DFT results

crystal	case	theory	remark	thermochemical threshold at 0 K [eV]
the gas-phase dissociative electron attachment e⁻ + MoH2Cl3 → MoH2Cl2⁻ + Cl	-	r2SCAN-D4//ωB97X-D3(BJ)	not checked against measurements	1.11
gas-phase dissociative electron attachment e⁻ + SnCl3(NEt2) → SnCl2(NEt2) + Cl⁻	-	ωB97M-V//ωB97X-D3(BJ)	not checked against measurements	-0.25
the gas-phase dissociative electron attachment e⁻ + Ge(OH)(dmap) → Ge(OH)⁻ + dmap	dmap: 1-dimethylamino-2-propoxo	B2GP-PLYP-D3(BJ)//ωB97X-D3(BJ)	not checked against measurements	4.11
the gas-phase dissociative electron attachment e⁻ + SiH2Cl2 → SiHCl2⁻ + H	-	CCSD(T)//ωB97X-D3(BJ)	not checked against measurements	1.57
Co(NO)(N2)⁻ formation from gaseous Co(CO)(NO)(N2) by electron-induced dipolar dissociation with loss of CO⁺	-	ωB97M-V//ωB97X-D3(BJ)	not checked against measurements; spin-contaminated	14.36
process C2F5Cl(g) + e⁻ → C2F5(g) + Cl⁺(g) + 2e⁻	parent molecule: chloropentafluoroethane	ωB97M-V//ωB97X-D3(BJ)	-	16.65
polar dissociation of an isolated TaCl4I molecule to TaCl4⁺ and I⁻ by electron impact	-	r2SCAN-D4//ωB97X-D3(BJ)	not checked against measurements	6.29
process SeO2Cl(g) + e⁻ → SeOCl(g) + O⁺(g) + 2e⁻	-	B2GP-PLYP-D3(BJ)//ωB97X-D3(BJ)	not checked against measurements	16.01
the gas-phase dissociative electron attachment e⁻ + GeClBr3 → GeClBr2⁻ + Br	-	r2SCAN-D4//ωB97X-D3(BJ)	not checked against measurements	-0.68
the gas-phase ion-pair formation e⁻ + InF3 → InF2⁺ + F⁻ + e⁻	-	CCSD(T)//ωB97X-D3(BJ)	not checked against measurements	10.09
gas-phase dissociative electron attachment e⁻ + SnH3(SiMe3) → SnH2(SiMe3) + H⁻	-	PBE0-D3(BJ)//ωB97X-D3(BJ)	not checked against measurements	2.42
gas-phase ion-pair formation e⁻ + CF3COMe → CF3C(O)CH2⁺ (rearranged) + H⁻ + e⁻	parent molecule: 1,1,1-trifluoroacetone	PBE0-D3(BJ)//ωB97X-D3(BJ)	not checked against measurements	13.01
the gas-phase ion-pair formation e⁻ + BiI2 → BiI⁺ + I⁻ + e⁻	-	CCSD(T)//ωB97X-D3(BJ)	not checked against measurements	6.40
the gas-phase dissociative electron attachment e⁻ + HfF4 → HfF3⁻ + F	-	r2SCAN-D4//ωB97X-D3(BJ)	not checked against measurements	5.88
polar dissociation of an isolated POBr3 molecule to PBr3⁺ and O⁻ by electron impact	-	ωB97M-V//ωB97X-D3(BJ)	not checked against measurements	12.93
gas-phase electron-impact dissociative ionization e + PCl2(SH) → PCl(SH)⁺ + Cl + 2e	-	ωB97M-V//ωB97X-D3(BJ)	not checked against measurements	11.14